* rhombohedral BiCd2SbO6 (space group R3): r²SCAN electron density of states mass 0.72 m_e, effective density of conduction states at 300 K 1.5e+19 per cm³, distance to the next conduction band 2.15 eV, hole mass 2.1 m_e, hole density of states mass 4.9 m_e, effective density of valence states at 300 K 2.8e+20 per cm³
* trigonal TiCr3Al2C2 (space group P3m1): r²SCAN electrons per atom (filled shells, Ti 3d) 2.9, band centre from the Fermi level (filled shells, Ti 3d) -2.60 eV, electrons per atom (filled shells, Cr 3d) 5.1, band centre from the Fermi level (filled shells, Cr 3d) -2.59 eV, electrons per atom (filled shells, Al 3p) 2.2, band centre from the Fermi level (filled shells, Al 3p) -3.50 eV
* hexagonal YHf2Zn6 (space group P6/mmm): r²SCAN mean Bader charge (Y) 1.56 e, mean Bader charge (Hf) 1.36 e, mean Bader charge (Zn) -0.71 e
* monoclinic CsAgTeS3 (space group P21/c): r²SCAN+rVV10 electrons per atom (filled shells, Te 5p) 3.1, electrons per atom (filled shells, S 3p) 4.8, band centre from the valence band top (filled shells, S 3p) -2.13 eV